{"formula": "perovskite CaTiO3 with 1 La for Ca and 1 Al for Ti in 8 formula units", "case": "one quasi-random cell, stress-free, space group P1, pseudocubic axes a ≤ b ≤ c", "xc": "PBEsol on r2SCAN+rVV10 geometries", "remark": "not checked against measurements", "mean Born effective charge of Ca along a [e]": 2.48, "mean Born effective charge of Ca along b [e]": 2.47, "mean Born effective charge of Ca along c [e]": 2.53, "mean Born effective charge of La along a [e]": 4.06, "mean Born effective charge of La along b [e]": 4.31, "mean Born effective charge of La along c [e]": 3.92}
{"formula": "adsorbed HfF4 on bare Mo(110)", "case": "coverage 0.89 per nm², intact", "xc": "rev-vdW-DF2", "remark": "the same calculation in r2SCAN+rVV10 missed its lab check", "adsorption energy (negative if bound) [eV]": -1.56}
{"formula": "gas-phase reaction Mo(EtCp)2H2 + H2 → Mo(EtCp)H3 + EtCpH", "xc": "PBE0-D3(BJ)", "magnitude of the transition state's imaginary frequency [cm-1]": 1746, "H-H distance in the transition state (breaking bond) [Å]": 1.134, "Mo-C distance in the transition state (breaking bond) [Å]": 3.038, "C-H distance in the transition state (forming bond) [Å]": 1.332, "Mo-H distance in the transition state (forming bond) [Å]": 1.793}
{"formula": "gas-phase dissociative ionization e⁻ + Ir(Me-amd)(CO) → Ir(CO) + Me-amd⁺ (rearranged) + 2 e⁻", "case": "Me-amd: N,N'-dimethylacetamidinato", "xc": "PBE0-D3(BJ)//ωB97X-D3(BJ)", "remark": "not checked against measurements", "thermochemical threshold energy at 0 K [eV]": 11.70}
{"formula": "reaction Mo(CH3C(CH2)(CH3)N)* → Mo* + CH3C(CH2)(CH3)N* on Mo/Si-terminated tetragonal MoSi2(110)", "xc": "rev-vdW-DF2", "remark": "the saddle has no imaginary mode on a rigid slab", "Mo-N distance in the transition state (breaking bond) [Å]": 3.57, "net Bader charge on the adsorbate in the transition state [e]": -1.81, "zero-point correction to the forward barrier [eV]": -0.03}
{"formula": "Al monovacancy on the mixed Al–Sc termination of L1_2-ordered Al3Sc(211)", "case": "ideal cut, lowest-energy termination", "xc": "RPBE + transition-state theory with r2SCAN vibrations", "remark": "the same calculation in r2SCAN missed its lab check on pure metals' adatoms", "log10 of the defect's own diffusion coefficient in cm²/s at 300 °C (along [01-1])": -9.9, "log10 of the surface mass-transport diffusivity δD in cm³/s at 100 °C (along [01-1], stoichiometric crystal)": -32.0, "log10 of the surface mass-transport diffusivity δD in cm³/s at 300 °C (along [01-1], stoichiometric crystal)": -23.8, "log10 of the surface mass-transport diffusivity δD in cm³/s at 400 °C (along [01-1], stoichiometric crystal)": -21.5}
{"formula": "tetragonal (P42/nmc) Hf0.5Zr0.5O2 with Ca on 6.25% of the cation sites and compensating vacancies on 3.12% of the O sites", "case": "clamped to the polar phase's (001) plane at +2% biaxial strain, in its own lowest orientation, one quasi-random Hf15Zr15Ca2O62 cell", "xc": "r2SCAN+rVV10", "remark": "the tetragonal cell is distorted, and is tetragonal only on average", "density [g/cm³]": 7.637, "effective polar phonon frequency [cm-1]": 236}
{"formula": "amorphous gallium-zinc oxide (5:1 Ga:Zn)", "case": "Ga atom (neighbours O at 1.82, 1.85, 1.87 and 1.87 Å; nearest metal Ga at 2.79 Å; 4.12 Å from the defect) at an O vacancy (charge +1; the missing O was bonded to 3 Ga; nearest metals Ga at 1.6 Å, Ga at 2.3 Å, Ga at 2.5 Å, Ga at 2.9 Å and Ga at 3.3 Å)", "xc": "r2SCAN", "remark": "not checked against measurements; a learned potential made the glass; it may ionize in a larger cell; this method's Ga and In couplings were 30 to 70% too small in two measured radicals; the isotropic part lacks core polarization; this form is never the stable one in HSE06", "isotropic ⁶⁹Ga hyperfine coupling [MHz]": 146, "principal ⁶⁹Ga hyperfine value (smallest in size) [MHz]": 143, "principal ⁶⁹Ga hyperfine value (middle in size) [MHz]": 143, "principal ⁶⁹Ga hyperfine value (largest in size) [MHz]": 152}
{"formula": "IrO3(ads) → IrO2(ads) + O(ads) on the Ir(211) surface", "xc": "RPBE//rev-vdW-DF2", "remark": "this method puts whole depositions too far uphill", "reaction energy (each species adsorbed separately) [eV]": -1.37}
{"formula": "amorphous W36Si14N50 with one W atom replaced by Si", "case": "mean over sites", "xc": "PBEsol on r2SCAN geometries", "remark": "not checked against measurements; a learned potential made the glass; some hops don't start from their lowest state; some hops end in hardly any well; the glass settled further at some sites; some hops differ from the host atom's; sites were chosen for an easy hop of the host's atom", "activation energy of the vacancy hop relative to W's own (barrier difference less binding) [eV]": -0.96}
{"formula": "wurtzite ZnO", "sg": "P63mc", "case": "N on O's site next to N on O's site, charge +1, spin 1/2, about C1 symmetry, nucleus: O with 4 Zn at 1.92 to 1.98 Å, 3.82 Å from the atom with the most spin", "xc": "PBEsol on HSE06 geometries", "remark": "this charge is never the stable one; the sign means little, as η is near 1", "quadrupole coupling eQVzz/h of ¹⁷O [MHz]": 0.80}
{"formula": "a-Al2O3 with an OH site density of 7.2 sites/nm²", "case": "reaction [C2H5O]* + HfCl4 → Cl* + [C2H5O]HfCl3 at a full inhibitor layer of ethanol (bound by EtOH + OH* → C2H5O* + H2O; 5.4 per nm²), 1.11 nm² cell, gas at 10 Pa", "xc": "transition-state theory on HSE06-D3(BJ)//r2SCAN+rVV10", "remark": "not checked against measurements; from a constrained structure, not a true saddle; one patch of a glass that a learned potential made; the slab has a lower form; with estimated vibrations", "log10 of the net rate per site in s⁻¹, ignoring competing reactions (150 °C)": 4.1, "log10 of the net rate per site in s⁻¹, ignoring competing reactions (250 °C)": 3.8, "log10 of the net rate per site in s⁻¹, ignoring competing reactions (350 °C)": 3.4}